Calculated properties

With HSE06, we obtain for Ga1 Ho1 I6 Rb2 (R-3) (remark: 4f levels left out) a calculated least direct gap of 3.35 eV, a calculated band gap with spin-orbit coupling of 3.23 eV and a calculated least direct gap with spin-orbit coupling of 3.23 eV.
Calculations on LuTc2 (P63/mmc) with r²SCAN yield a nearest neighbours (Tc–Tc) of 2.56 Å and a nearest neighbours (Lu–Tc) of 3.10 Å.
Calculations on Fe1 Nb2 Pt1 (P4/mmm) with r²SCAN yield a nearest neighbours (Nb–Fe) of 2.64 Å and a nearest neighbours (Nb–Pt) of 2.88 Å.
With HSE06, we obtain for Au1 Ni14 Rh1 (Amm2) a calculated band gap of 0.00 eV.
With r²SCAN, we obtain for Al1 Ge1 W1 (I4mm) an absorption of a small sphere in water (400 to 700 nm) of 8.4 μm²/μm³ and an absorption of a small sphere in water (700 to 1350 nm) of 5.3 μm²/μm³.
Calculations on Bi2 Ga3 In2 (C2/m) with r2SCAN+rVV10 yield a reflectance (450 nm) of 76 %, a reflectance (550 nm) of 78 %, a reflectance (633 nm) of 79 % and a reflectance (650 nm) of 79 %.
With r²SCAN, we obtain for Au7 I1 P10 (P-62m) a mean Bader basin volume (Au) of 25.1 Å³, a mean Bader basin volume (P) of 16.6 Å³ and a mean Bader basin volume (I) of 36.9 Å³.
With r²SCAN, we obtain for Mg3 Pt2 (Immm) an electrons per atom (filled shells, Pt 5d) of 9.4 and a band centre from the Fermi level (filled shells, Pt 5d) of -3.37 eV.
Calculations on Ir6 Rh1 Ti1 (Fm-3m) with r²SCAN yield a mean Bader charge (Ti) of 1.64 e, a mean Bader charge (Rh) of 0.17 e and a mean Bader charge (Ir) of -0.30 e.
With r²SCAN, we obtain for Ir2 S3 (Pbcn) a distance to the next valence band of 0.10 eV.
Calculations on chrysene (C18H12) with r2SCAN+rVV10 yield a distance to the next valence band of 0.11 eV.
Calculations on Fr2AmO3 (Cmc21) with r²SCAN yield a sizes of spin moments (with spin-orbit coupling, Am) of 4.22 μB and a net spin moment (with spin-orbit coupling) of 4.86 μB per formula unit.
Calculations on Ba1 Ho2 S4 (Pnma) with r2SCAN+rVV10 yield a bulk over shear modulus of 1.85, a longitudinal sound speed of 4.57 km/s, a transverse sound speed of 2.56 km/s, a mean sound speed of 2.85 km/s, a Debye temperature of 290 K and a minimum lattice thermal conductivity of 0.63 W/(m K).
Calculations on S1 Se2 (C2) with GW (G0W0@r2SCAN) yield a calculated band gap of 2.24 eV.
Calculations on Al3 Ba2 Ir2 (C2/m) with r²SCAN yield a states at the Fermi level of 0.46 per eV per atom.
With r2SCAN+U, we obtain for RbGdNiO3 (Cmcm) an electron density of states mass of 8.8 m_e, an effective density of conduction states at 300 K of 6.5e+20 per cm³, a distance to the next conduction band of its spin of 0.00 eV, a hole mass of 5.0 m_e, a hole density of states mass of 9.5 m_e and an effective density of valence states at 300 K of 7.4e+20 per cm³.
With r2SCAN+U, we obtain for Cr1 O6 Pa1 Ru1 (P-31c) an electron density of states mass of 6.4 m_e, an effective density of conduction states at 300 K of 4.1e+20 per cm³, a distance to the next conduction band of its spin of 0.00 eV, a distance to the conduction bottom of the other spin of 0.87 eV, a hole mass of 2.7 m_e and a hole density of states mass of 2.3 m_e.
With r²SCAN, we obtain for Cu2 La3 Zn7 (R-3m) a unscreened plasma energy of free electrons of 3.77 eV, a least unscreened plasma energy over polarisations of 3.69 eV, a lowest plasmon of 12.06 eV, a plasmonic quality −ε1/ε2 at 633 nm of 0.39, a sunlight absorbed by an opaque piece of 32 % and a daylight through a 10 nm film of 21 %.
Calculations on As1 La4 Sb1 Se2 (P2/m) with r2SCAN+rVV10 yield a quadrupole coupling size (As) of 8.50 MHz and a highest NQR line (As) of 4.25 MHz.
With r²SCAN, we obtain for Ge2 Mg1 Ru2 Sr1 (P4mm) an interband ε2 (3 eV) of 8.8 and an interband ε2 (5 eV) of 9.3.
Calculations on Ca1 La2 O6 Pt1 (P21/c) with r²SCAN yield a shear modulus of 58.1 GPa, a Young's modulus of 154 GPa, a Poisson ratio of 0.33, a density of 7.33 g/cm³, a hydrostatic bulk modulus of 151 GPa and a universal anisotropy index of 0.62.
With r2SCAN+rVV10, we obtain for Br8 Hg1 K3 Tl3 (R-3m) a mean Bader basin volume (K) of 21.9 Å³, a mean Bader basin volume (Tl) of 33.3 Å³, a mean Bader basin volume (Hg) of 21.6 Å³ and a mean Bader basin volume (Br) of 40.7 Å³.
With r²SCAN, we obtain for B1 Fe2 La2 Si2 (C2/m) a mean Bader charge (La) of 1.51 e, a mean Bader charge (Fe) of -0.38 e, a mean Bader charge (Si) of -0.70 e and a mean Bader charge (B) of -0.86 e.
With r²SCAN, we obtain for Pt5 Rh4 Zn1 (P4/mmm) an absorption of a small sphere in water (400 to 700 nm) of 9.8 μm²/μm³ and an absorption of a small sphere in water (700 to 1350 nm) of 2.0 μm²/μm³.